Calculated properties

We ran r2SCAN+rVV10 on Cs3SbS4·H2O [P21/c] and found that its O 2p PDOS per atom integrated over occupied states is 5.1, its O 2p-band center vs. VBM (occupied states) is -4.60 eV, its H 1s PDOS per atom integrated over occupied states is 0.4, its H 1s-band center vs. VBM (occupied states) is -7.53 eV, its S 3p PDOS per atom integrated over occupied states is 4.9 and its S 3p-band center vs. VBM (occupied states) is -1.01 eV. When MgZr6In [P4/mmm] is calculated with r2SCAN, the stiffness matrix element C11 is 136 GPa, the stiffness matrix element C12 is 67.6 GPa, the stiffness matrix element C13 is 67.9 GPa, the stiffness matrix element C33 is 135 GPa, the stiffness matrix element C44 is 63.7 GPa and the stiffness matrix element C66 is 62.7 GPa. When Ni4Cu2Zn [C2/m] is calculated with r2SCAN, the worst-axis ρ0λ is 12.8 ×10⁻¹⁶ Ω m² and the spin polarization of the current is 67 %. We ran r2SCAN+rVV10 on Cs2K2OCl2 [I4/mmm] and found that its calculated E_gap is 1.62 eV.